DFT results

| Compound | Space group | Case | Theory | Result |
|---|---|---|---|---|
| Ti4RhAg | P4/mmm | (110) surface, 4.2 Å film | DFT-r2SCAN | surface energy 2.03 J/m² |
| AlAu$_{2}$Ca | R-3m | strontium substitutional on calcium (SrCa), substitution level 1/8 | DFT-r2SCAN | substitution energy 0.02 eV |